With GGA-PBE, we obtain for TaCr5N6 (P-6m2) ((0001) in-plane biaxial strain of +3%) an ε_zz (z normal to the (0001) plane) of -1.134 %.
Calculations on Mo2S2SeTe (P3m1) ((0001) in-plane biaxial strain of +3%) with PBE+D3(BJ) yield an ε_zz (z normal to the (0001) plane) of -1.091 %.
Calculations on Ti5Ga4 (P6_3/mcm) ((0001) in-plane biaxial strain of -2.4%) with r²SCAN yield an ε_zz (z normal to the (0001) plane) of 1.462 %.
Calculations on Ba2TiVS6 (P-3m1) (+2% biaxial strain in the (0001) plane) with GGA-PBE yield an ε_zz (z normal to the (0001) plane) of -0.655 %.
Calculations on alpha-Ta2C (P-3m1) (-2% biaxial strain in the (0001) plane) with GGA-PBEsol yield an ε_zz (z normal to the (0001) plane) of 1.177 %.
Calculations on NiAs-type NiTe (P63/mmc) (-1.5% biaxial strain in the (0001) plane) with GGA-PBEsol yield an ε_zz (z normal to the (0001) plane) of 1.502 %.
With GGA-PBE, we obtain for InGaPSb (P3m1) ((0001) in-plane biaxial strain of -1%) an ε_zz (z normal to the (0001) plane) of 0.472 %.
With GGA-PBEsol, we obtain for Lu2Zn17 (R-3m) ((0001) in-plane biaxial strain of +1.6%) an ε_zz (z normal to the (0001) plane) of -0.834 %.
With PBE+D3(BJ), we obtain for AlB5N6 (R32) ((0001) in-plane biaxial strain of +2%) an ε_zz (z normal to the (0001) plane) of -0.055 %.
Calculations on Mo2SSe3 (P-3m1) (-0.8% biaxial strain in the (0001) plane) with PBE+D3(BJ) yield an ε_zz (z normal to the (0001) plane) of 0.322 %.
With DFT-LDA, we obtain for Be2Hf2AlSb (P-6m2) ((0001) in-plane biaxial strain of +0.8%) an ε_zz (z normal to the (0001) plane) of -0.755 %.
Calculations on HfZrTi2Se8 (P3m1) (+2% biaxial strain in the (0001) plane) with r2SCAN+D3(BJ) yield an ε_zz (z normal to the (0001) plane) of -1.036 %.
Calculations on MgY2Te4 (P-6m2) (+2% biaxial strain in the (0001) plane) with GGA-PBE yield an ε_zz (z normal to the (0001) plane) of -1.022 %.
Calculations on WSeTe (P-6m2) (+1% biaxial strain in the (0001) plane) with rev-vdW-DF2 yield an ε_zz (z normal to the (0001) plane) of -0.458 %.
With GGA-PBEsol, we obtain for alpha-germanium(II) telluride ((0001) in-plane biaxial strain of +1.5%) an ε_zz (z normal to the (0001) plane) of -1.350 %.
With GGA-PBE, we obtain for Ge2SbAuTe5 (P3m1) (-2% biaxial strain in the (0001) plane) an ε_zz (z normal to the (0001) plane) of 2.691 %.
With GGA-PBEsol, we obtain for RuCo3Si4 (R3) ((0001) in-plane biaxial strain of +2%) an ε_zz (z normal to the (0001) plane) of -1.602 %.
With PBE+D3(BJ), we obtain for NbW2MoSe8 (P3m1) (-2.4% biaxial strain in the (0001) plane) an ε_zz (z normal to the (0001) plane) of 1.017 %.
Calculations on low quartz (silicon(IV) oxide) ((0001) in-plane biaxial strain of -1%) with GGA-PBEsol yield an ε_zz (z normal to the (0001) plane) of 0.204 %.
Calculations on WSiC2 (P6_3mc) ((0001) in-plane biaxial strain of +3%) with GGA-PBE yield an ε_zz (z normal to the (0001) plane) of -1.655 %.
Calculations on Zn6S5Se (P3m1) ((0001) in-plane biaxial strain of +0.75%) with GGA-PBEsol yield an ε_zz (z normal to the (0001) plane) of -0.467 %.
Calculations on Mg5Zn3O8 (R3m) (-0.75% biaxial strain in the (0001) plane) with GGA-PBEsol yield an ε_zz (z normal to the (0001) plane) of 0.408 %.
Calculations on manganous sulfide (R-3m) ((0001) in-plane biaxial strain of -2.25%) with GGA-PBE yield an ε_zz (z normal to the (0001) plane) of 1.914 %.
Calculations on Pt4GeV (P-6m2) ((0001) in-plane biaxial strain of +2.4%) with r²SCAN yield an ε_zz (z normal to the (0001) plane) of -1.964 %.